Within hybrid DFT (HSE06), a pair made of a C-on-Si antisite defect and a B dopant on a Si site in zincblende SiC (in its lowest form at each charge) (remark: the pair may not be bound; not checked against measurements) is found to have a change in charged-state formation energy at EF = VBM, q = -1, hydrostatic ΔV/V = -1.5% of -357 meV, a change in charged-state formation energy at EF = VBM, q = -1, hydrostatic ΔV/V = +1.5% of 343 meV, a formation energy relative to the unstrained crystal at -2% biaxial strain in the (001) plane, most stable orientation, defect charge -1, Fermi energy at the valence band edge of -734 meV, a formation energy relative to the unstrained crystal at +2% biaxial strain in the (001) plane, most stable orientation, defect charge -1, Fermi energy at the valence band edge of 447 meV, a strain-induced shift in formation energy for the lowest-energy defect orientation, uniaxial stress along [110], -1% strain, q = -1, EF = E_VBM of -240 meV and a strain-induced shift in formation energy for the lowest-energy defect orientation, uniaxial stress along [110], +1% strain, q = -1, EF = E_VBM of 118 meV.